Calculated properties

crystal; space group; method; enthalpy of formation [eV/atom]
Cs₃TeSe; P6̄; r2SCAN+rVV10; -1.24
Sr2GaPaO6; P21/c; r2SCAN; -3.18
TaPt₂; Cmcm; r2SCAN; -0.82
ScFe₄As₁₂; Im3̄; r2SCAN; -0.22
Cs₃Pm₃NpS₈; R3̄m; r2SCAN+rVV10; -2.07
Na₃LiTh₂Se₆; C2/m; r2SCAN+rVV10; -1.74
C2H7N4NaO2; Pnma; r2SCAN+rVV10; -0.51
AgBr₇; P1̄; r2SCAN+rVV10; -0.08
C₅H₆BrNO₄S; P2₁/c; r2SCAN+rVV10; -0.26
Sc₂Cu₂In; P4/mbm; r2SCAN; -0.42
Sc4PBr5; C2/m; r2SCAN+rVV10; -1.74
Y₅Zr; Cmmm; r2SCAN; 0.12